## otherwise H-terminated 3C-SiC(001)-(2×1) surface, reaction SiH2Cl2(g) → SiHCl2* + H* (dissociative adsorption) at the two atoms of one dimer (bare Si and bare Si), lateral cell area of 1.52 nm²
HSE06-D3(BJ)//r2SCAN+rVV10 results
remark: not checked against measurements
adsorption energy of the reactant before it reacts (negative values mean binding): -0.74 eV
reaction energy with the separated reactants as the zero of energy, to the product: -3.48 eV

## thermal ALD, film: TiN, starting surface: TiN(100), mixed N/Ti termination, pulse sequence: Ti(C₆H₆)₂, (CH₃)₃CNH₂, doses: 10 Pa for 2 s then 100 Pa for 10 s, with 5 s purges
a mean-field microkinetic model on optB88-vdW//rev-vdW-DF2 (worse than guessing on published processes) results
remark: this model missed its lab check; the model lacks some of a nitride's states, so a lack of growth may be false; growth from the precursor alone may be false; the model has no sink for the precursor's carbon, so any that stays limits growth; self-limited growth
net N growth per cycle at 300 °C: 0.23 atoms/nm²
net Ti growth per cycle at 300 °C: 0.23 atoms/nm²

## Ge (germanium), nearest-neighbor Bi_Ge–As_Ge pair, 0 charge state, lattice parameters fixed at experimental values
r2SCAN results
remark: such values missed their lab check; one k-point can split like atoms by about 0.3 eV
ΔE_B(Ge 2p) relative to the perfect crystal (initial state, mean of 3 atoms 2.7 Å from the defect centre): 0.10 eV
ΔE_B(Ge 2p) relative to the perfect crystal (initial state, mean of 3 atoms 3.9 Å from the defect centre): -0.06 eV
ΔE_B(Ge 2p) relative to the perfect crystal (initial state, mean of 2 atoms 4.0 Å from the defect centre): 0.07 eV
ΔE_B(Ge 2p) relative to the perfect crystal (initial state, mean of 3 atoms 4.3 Å from the defect centre): -0.09 eV
ΔE_B(Ge 2p) relative to the perfect crystal (initial state, mean of 3 atoms 4.9 Å from the defect centre): 0.01 eV
ΔE_B(Ge 2p) relative to the perfect crystal (initial state, mean of 3 atoms 6.4 Å from the defect centre): -0.13 eV

## amorphous In-Ga-Zn oxide (In:Ga:Zn = 1:1:4), O atom (bonded to 2 In and 1 Ga; 3.08 Å from the defect) at an O vacancy (charge +2; the missing O was bonded to 1 In and 3 Zn; nearest metals Zn at 1.8 Å, Zn at 2.0 Å, Zn at 2.2 Å, In at 2.4 Å and Ga at 3.5 Å)
HSE06 on r2SCAN geometries results
remark: such values missed their lab check; a learned potential made the glass
C_Q(¹⁷O): 4.45 MHz

## gaseous 2-butyne, C atom (bonded to 3 H and C; one of 2 alike), isolated-molecule calculation
CCSD(T) with a fixed core hole on r2SCAN+rVV10 geometries results
shift in C 1s core ionisation energy relative to carbon attached to 4 H in CH₄ gas: 0.57 eV

## amorphous oxide of In and Zn in the atomic ratio 1:2, O atom (bonded to 2 In and 2 Zn; 3.01 Å from the defect) at an O vacancy (charge +2; the missing O was bonded to 2 In and 2 Zn; nearest metals Zn at 2.2 Å, In at 2.5 Å, In at 2.6 Å, Zn at 2.7 Å and Zn at 3.1 Å)
HSE06 on r2SCAN geometries results
remark: such values missed their lab check; a learned potential made the glass; the sign means little, as η is near 1
C_Q(¹⁷O): -3.96 MHz

## surface-fluorinated (-111)-oriented monoclinic HfO₂ (fluorine areal density 18.3 nm⁻²), surface Hf atom (bonded to 4 F and 4 O; 2.2 Å below the adsorbate-free surface's top heavy atom) beside intact adsorbed MoF6, adsorbed at an areal density of 0.76/nm²
HSE06 ΔSCF on r2SCAN+rVV10 geometries results
remark: its lab check passed, but had no case like this; the surface is metastable, as it has a lower form; a bond of the surface opens; less sure for a transition metal in a compound
ΔE_B(Hf 4f7/2) relative to the substrate line: 1.04 eV

## an N vacancy near the interface of Al2O3 on Al0.25Ga0.75N(0001), 0.9 Å into the Al0.25Ga0.75N from interface 2, the N face, (000-1), of Al0.25Ga0.75N against Al2O3, at a site bonded to 1 Al + 3 Ga
HSE06 results
remark: one site in one model; a metastable level; the defect moves or rebonds away from this site; includes a wider rearrangement of the stack; not converged with the cell's size; this method missed its lab check
energy of the +3/+2 transition level relative to the valence-band edge of Al₀.₂₅Ga₀.₇₅N: 1.50 eV
(+3/+2) charge transition level below the CBM of Al₀.₂₅Ga₀.₇₅N: 2.22 eV
trap energy E_T − E_V for the +3/+2 transition, with respect to the a-Al₂O₃ valence band: 2.53 eV
(+3/+2) charge transition level below the CBM of amorphous Al₂O₃: 2.91 eV

## nonpolar o-phase (Pbcn) ZrO₂ (100) film with 6 layers of metal ions and vacuum on both sides, indexed with a = 5.0 Å, b = 5.6 Å, c = 5.2 Å, coverage of 1 HF per 29 Å² on each surface
r2SCAN on r2SCAN+rVV10 geometries results
remark: not checked against measurements; the Pbcn crystal isn't quite a minimum; the bare film is only metastable
ΔE_ads per HF vs. the bare slab (exothermic if negative): -2.770 eV

## reaction WCl₆(g) + 5 SiH₂I₂(g) → WSi₂(s) + 3 SiCl₂(g) + 10 HI(g), per WCl₆ consumed
CCSD(T) with measured sublimation enthalpies and rev-vdW-DF2's formation energy of the solid results
ΔH(298 K) of reaction: 4.66 eV

## α-cristobalite SiO₂(101) with 4.9 Q³ silanols/nm², surface O atom (bonded to Si, and to Fe of the adsorbate; 0.3 Å below the adsorbate-free surface's top heavy atom) beside the adsorbed product of the step O-H* + Fe(iPr-amd)2 → O-Fe(iPr-amd)* + HiPr-amd (iPr-amd = N,N'-diisopropylacetamidinato), adsorbed at an areal density of 0.61/nm²
r2SCAN on r2SCAN+rVV10 geometries results
remark: the product may have lower forms
ground-state QTAIM charge of O: -1.49 e
Bader charge of O with the core hole (hole charge included): -0.85 e

## amorphous oxide of In and Ga in the atomic ratio 3:1, O atom (bonded to 4 In; 2.58 Å from the defect) at an O vacancy holding one H (charge +1; as H on metal; the missing O was bonded to 4 In; nearest metals In at 1.9 Å, In at 2.3 Å, In at 2.6 Å, In at 2.8 Å and In at 3.3 Å)
r2SCAN results
remark: such values missed their lab check; a learned potential made the glass
C_Q(¹⁷O): 1.90 MHz
electric field gradient asymmetry parameter: 0.80